a shorted capacitor of polar (Pca21) Hf0.5Zr0.5O2 (001) between Si-ended CoSi2(001) electrodes, 8 cation planes thick, ordered alloy, fluorite-type CoSi2 strained to fit the film, abrupt single-domain model, polarization counted from cubic fluorite, with 1/2 O removed and 1/2 N added for each outermost cation at its top interface, polarized toward the top interface, at the interface that the polarization points toward by r²SCAN+rVV10 (remark: not checked against measurements; the electrode is strained by up to 5.1%) => areal density of Zr(film)–Si(electrode) contacts 15.1 per nm², minimum Zr(film)–Si(electrode) interatomic distance d_min 2.87 angstrom, average Zr–Si contact length (Zr in the film, Si in the electrode) 2.96 angstrom, areal density of Hf(film)–Si(electrode) contacts 15.1 per nm², minimum Hf(film)–Si(electrode) interatomic distance d_min 2.91 angstrom, average Hf–Si contact length (Hf in the film, Si in the electrode) 3.00 angstrom
low quartz (silicon(IV) oxide), Tc_{Si} defect, charge 0, spin 1/2, about C2 symmetry, nucleus: O with 1 Si at 1.62 Å and 1 Tc at 1.85 Å, 1.85 Å from the atom with the most spin, mean of 2 alike by HSE06 (remark: the ground state is unsure) => a_iso(¹⁷O) -1.30 MHz, ¹⁷O dipolar hyperfine coupling T (A∥ = a_iso + 2T) -9.88 MHz, quadrupolar coupling constant χ of oxygen-17 -4.28 MHz, ηQ 0.39, Voronoi atomic spin population ρ 0.056 electrons, atomic p spin population ρp (PAW sphere) 0.034 electrons
step in which adsorbed CH3 and adsorbed O react to give adsorbed CH2 and adsorbed OH on Ir(100) by optB88-vdW//rev-vdW-DF2 (remark: the same calculation in rev-vdW-DF2 missed its lab check; a lower minimum lies just before the saddle) => activation energy relative to the separately adsorbed reactants 0.83 eV
an SnS-type monolayer of Pb2SSe (Pb and S above, Pb and Se below), in a form with no polar shift, on the polar form's lattice by HSE06 on r²SCAN+rVV10 geometries (remark: not checked against measurements) => total energy minus that of the polar form 4.63 meV per 4-atom cell
the gas-phase dissociative electron attachment e⁻ + Zr(OMe)4(NCMe) → Zr(OMe)4⁻ + MeCN, NCMe: acetonitrile by B2GP-PLYP-D3(BJ)//ωB97X-D3(BJ) (remark: not checked against measurements) => thermochemical onset at 0 K 0.92 eV
OH-terminated m-ZrO2(-111) (4.5 bridging OH nm⁻²), N atom (bonded to 2 N, and to Zr of the surface) of intact adsorbed benzotriazole, θ = 0.75 nm⁻² by PBEsol ΔSCF on r²SCAN+rVV10 geometries (remark: its lab check passed, but had no case like this; at best metastable, as a reacted form is lower; a bond of the surface opens) => EB(N 1s) (adsorbate-free surface E_vac = 0, calibrated to one experimental line) 405.66 eV
ferroelectric Pca2_1 Hf0.5Zr0.5O2(001) film sandwiched between N-terminated TiN(111) electrodes under short-circuit conditions, 8 cation planes thick, ordered alloy, rock-salt TiN strained to fit the film, abrupt single-domain model, polarization counted from cubic fluorite, with 1 O added for each outermost cation at its top interface, polarized toward the top interface, at the interface that the polarization points toward by r²SCAN+rVV10 (remark: not checked against measurements; an electrode reconstructed; the film reconstructed here) => areal density of Hf(film)–Ti(electrode) contacts 8.8 per nm², minimum Hf(film)–Ti(electrode) interatomic distance d_min 3.14 angstrom, average Hf–Ti contact length (Hf in the film, Ti in the electrode) 3.45 angstrom, areal density of Zr(film)–Ti(electrode) contacts 8.8 per nm², minimum Zr(film)–Ti(electrode) interatomic distance d_min 3.26 angstrom, average Zr–Ti contact length (Zr in the film, Ti in the electrode) 3.47 angstrom
β-Si3N4(0001) with 6.0 OH and 6.0 NH per nm², one impact of a neutral 50 eV Ar atom, incident along the normal, on a line that passes 1.51 Å from H 1.1 Å above the top and 0.44 Å from H 0.5 Å above the top, slab at 0 K, depths below the host's highest atom, negative above it by r²SCAN molecular dynamics (remark: one trajectory, not a mean) => kinetic energy of the substrate at t = 323.1 fs 5.90 eV
antiparallel bilayer of CdI2-type ZnBr2 on SnSe2 in AbC CbA stacking, site order bottom to top, uppercase = anion, coherently strained layers by HSE06-D3(BJ) on r²SCAN+rVV10 geometries (remark: not checked against measurements) => dipole potential step (upper vacuum relative to lower vacuum) 37.9 mV
Si vacancy near the SiO2/Si(111) interface, 0.9 Å deep in the Si from interface 1, site with 1 O and 3 Si bonds by HISS (remark: one site in one model; includes a wider rearrangement of the stack; the carrier is trapped on other atoms nearby; its rebonding leaves an atom further out short of a bond; a broken-symmetry spin state; the same calculation in HSE06 missed its lab check) => Fermi energy relative to the Si VBM at which charge states 0 and -1 are equally stable 1.26 eV
[Y(H3SiO4)(H2O)7]²⁺ + H3SiO4⁻ = [Y(H3SiO4)2(H2O)6]⁺ + H2O (aqueous), ligand, in any protonation state: silicate by r²SCAN-D4/SMD//B3LYP-D4 with no outer waters (remark: the same calculation in ωB97M-V/SMD missed its lab check; the method's mean absolute error on like measurements is 10.1 log units) => log K for binding at 25 °C 10.4
cubic scandium sesquioxide (space group Ia-3, #206), K hopping between interstitial positions, path: the lowest for long-range travel, charge +1 by PBEsol (remark: a rival form or path lies close; not checked against measurements) => lowest principal value of the elastic dipole difference, saddle point minus orientation-averaged ground state (positive = expansive) -0.8 eV, ΔP2 (ΔP1 ≤ ΔP2 ≤ ΔP3), principal values of the saddle-point elastic dipole minus the orientation-averaged ground-state dipole, positive = expansive 6.7 eV, maximum eigenvalue of the elastic dipole difference P_saddle − ⟨Pgs⟩, with ⟨ ⟩ the average over orientations (positive = expansive) 12.4 eV
Si2H6(ad) → 2 SiH3(ad) on Si-terminated NbSi2(10-12), precovered with 6.5 Br per nm², surface cell area 1.53 nm² by RPBE//rev-vdW-DF2 (remark: not checked against measurements; the surface itself rearranges; an adsorbed state may be short-lived) => ΔE_rxn (species adsorbed separately) 0.65 eV
elemental silicon (space group Fd-3m, #227), Na interstitial at the Lomer dislocation, Burgers vector 1/2⟨110⟩, line along ⟨110⟩, glide plane (001), core structure: 5/7 ring, one defect per 15.4 Å of line by r²SCAN (remark: the crystal between the cell's cores is strongly sheared) => dNN(Na) at the dislocation core, q = +1 2.82 angstrom, Löwdin Q(Na), core site, charge state +1 0.76 e, lowest-energy site to core center distance (q = +1) 0.3 angstrom, ΔV/V (Voronoi) of its most favorable site in the clean core (q = +1) 8.1 %
amorphous ternary oxide containing indium and gallium in a mole ratio of 1 to 2, O atom (bonded to 2 In and 1 Ga; 3.74 Å from the defect) at interstitial H (charge -1; as a hydroxyl; nearest metals Ga at 2.3 Å, Ga at 2.5 Å, Ga at 2.5 Å, Ga at 2.6 Å and In at 3.0 Å) by r²SCAN (remark: not checked against measurements; a learned potential made the glass; metals trap two of the electrons, and in HSE06 such forms are almost never as stable as charge +1; includes a lasting rearrangement of the glass; without the cell's charged background, about 0.2 eV higher per unit of positive charge; with the core hole its sign may differ) => initial-state O 1s core-level binding energy shift relative to the O average in the defect-free film -0.02 eV, ΔEB(O 1s, initial state) with respect to the same site in the defect-free cell -0.05 eV
carbon (space group Fd-3m, #227), Pd_{C} defect, charge -2, spin 1, about C3v symmetry, nucleus: C with 3 C at 1.47 to 1.49 Å and 1 Pd at 1.88 Å, 1.88 Å from the atom with the most spin, mean of 3 alike by r²SCAN on HSE06 geometries (remark: in a test radical the isotropic part was over 25% off the all-electron value) => A_iso(¹³C) 23.5 MHz, anisotropic ¹³C HFC A_aniso (A∥ = A_iso + 2A_aniso) 16.6 MHz